We ran r2SCAN meta-GGA on the (010) surface plane of tungsten niobium oxide WNbO4 [Cmmm] (slab thickness = 14.1 Å) and found that its theoretical bandgap energy is 0.00 eV. We ran PET-MAD-S 1.6 (machine-learned potential) on a C54 titanium disilicide(001) slab [Fddd] (slab thickness = 10.7 Å) and found that its surface energy is 1.95 J/m^2.